Calculated properties

PBEsol + transition-state theory with r2SCAN vibrations predicts that HfSi2 [Cmcm] (ideal stoichiometry) (remark: the same calculation in r2SCAN missed its lab check on diffusion in compounds; a lower path may exist) has a Arrhenius activation energy at 300 °C of the net-transport (not tracer) diffusivity of Si (along c) of 1.17 eV, a log10 of the net-transport (not tracer) diffusivity of Si in cm²/s at 100 °C (along c) of -19.0, a log10 of the net-transport (not tracer) diffusivity of Si in cm²/s at 300 °C (along c) of -13.4 and a log10 of the net-transport (not tracer) diffusivity of Si in cm²/s at 400 °C (along c) of -11.9.
G₀W₀@r2SCAN + r2SCAN relaxation energies gives an As interstitial defect in ordered Sc0.125Al0.875N [Cm] (ordered alloy) (remark: a lower state may be missing; the guest may have taken a host atom's site; the host's gap may be too narrow; not converged with the cell's size; not checked against measurements) a transition level above valence band (-1/-3) of 5.13 eV.
rev-vdW-DF2 gives an ordered monolayer of the phosphonic acid C12H24F3O3P (R-PO(OH)2 → RPO3H* + ½ H2, R = 12,12,12-trifluorododecyl) on bare Cu(111) surface (coverage 4.55 molecules nm⁻², 1 per surface cell) a number of gauche bonds in the tails of 0 per cell, a mean number of bonds to the surface of 2 per molecule and a mean bond length from the molecule's O to the surface's Cu of 2.08 Å.
PBE0-D3(BJ)//ωB97X-D3(BJ) predicts that the formation of MoO(CH3O)(OH)Cl2 from MoO2Cl2 and CH3OH via gas-phase addition (remark: not checked against measurements) has an activation enthalpy at 298 K (from separated reactants, singlet path) of 56.2 kJ/mol.
GGA-PBEsol predicts that the band of the Si-O stretch of OH bonded to Si (mixed with the bend of OH bonded to Si; motion of the slab's own bonds; 5 modes per cell) at the reacting site before the step O-H* + HfBr4 → O-HfBr3* + HBr on SiO2(101) (α-cristobalite, 4.9 single silanols/nm²) (slab model with a cell area of 1.6 nm²) has a mean length of the stretching bonds of 1.641 Å.
rev-vdW-DF2 gives adsorbed Co(CH3NC(CH3)NCH2) on CoAl(110) with mixed Al/Co termination (remark: the program warned about an electronic state) a shortest bond from adsorbate Co to surface Co of 2.20 Å, a shortest bond from adsorbate Co to surface Al of 2.39 Å, a shortest bond from adsorbate C to surface Co of 2.03 Å, a shortest bond from adsorbate C to surface Al of 2.48 Å, a shortest bond from adsorbate H to surface Co of 1.65 Å and a shortest bond from adsorbate N to surface Al of 2.04 Å.
r²SCAN gives Ag at the (10-12)[1-210] symmetric tilt boundary in hexagonal close-packed Ru (on Ru sites, solute coverage 2.92 atoms/nm²) a shortest Ag-Ru distance of 2.60 Å, a Bader charge of the Ag solute of -0.06 e and an expansion normal to the boundary, relative to the clean one of 0.09 Å.
r2SCAN+rVV10 predicts that Zr(NMe2)4 adsorbed on bare rutile TiO2(110) (coverage 0.87 per nm², reacted: split into ZrC6H18N3 (on O and Ti) and C2H6N (on Ti), 1 Zr-N bond opened) (remark: not checked against measurements; depends on the slab's thickness; other products may be lower) has a reactive adsorption energy from the gas (negative if exothermic) of -4.20 eV.
ωB97X-D3(BJ) gives gaseous Zr(NHMe)(OMe)3 (name: trimethoxo(methylamido)zirconium) a zero-point energy of 4.837 eV.
r2SCAN+rVV10 gives SiMe3(NEt2) adsorbed on TiN(111), with a full layer of NH in the places of the next N (undissociated, 1.08 molecules/nm²) (remark: an idealized termination) a deformation energy of the surface of 0.01 eV, a deformation energy of the adsorbate of 0.01 eV, an interaction energy of the deformed adsorbate and surface of -0.70 eV and a nonlocal dispersion term of the adsorption energy of -0.55 eV.
GGA-PBEsol predicts that Al randomly substituted for Ru in Ru2Al3 [I4/mmm] (15% of Ru sites, equivalent to 6.0 per 100 total lattice sites) has a shortest distance from Ru to the nearest Ru of 2.99 Å, a shortest distance from Ru to the nearest Al of 2.46 Å and a shortest distance from Al to the nearest Al of 2.57 Å.
LDA predicts that Lu-doped layered hexagonal AlN (16.7% of cation sites, layers held flat) (in-plane cell vectors of the wurtzite phase's (0001) plane scaled by -2% biaxial strain, one special quasi-random Al40Lu8N48 cell) (remark: not checked against measurements) has a lattice constant a of 3.125 Å and a lattice constant c of 4.611 Å.
HSE gives a Mo interstitial defect in rhombohedral AlF3 (remark: a lower state may be missing; this method missed its lab check on levels) an emission width at 300 K (hole capture at charge +1) of 0.82 eV.
r2SCAN+rVV10 predicts that Ti-doped polar orthorhombic ZrO2 (Pca2₁) with Ti on 6.25% of cation sites (zero stress, single Zr30Ti2O64 SQS cell, homogeneous polarization switching with polar and spacer layers interchanged) has a mean travel of the anions relative to the cations of 0.559 Å and an effective charge of an anion over its travel of -1.97 e.
GGA-PBEsol gives the band of the wag of CH2 bonded to two C (one mode per cell) at the reacting site after the step Si-H* + Si(nPr)(OMe)3 → Si-Si(nPr)(OMe)2* + MeOH on 2×1-reconstructed (100) face of silicon with one hydrogen atom chemisorbed on every dimer atom (slab model with a cell area of 1.2 nm²) (remark: not checked against measurements; the product may have lower forms; rough, from few k-points) an infrared intensity (per cell, summed over both in-plane directions) of 5.0 km/mol.
ωB97X-D3(BJ) predicts that gaseous GeF3Cl⁻ (doublet, anion of: chlorotrifluorogermane) has a zero-point energy of 0.187 eV, a lowest harmonic wavenumber of 102 cm-1 and a highest harmonic wavenumber of 641 cm-1.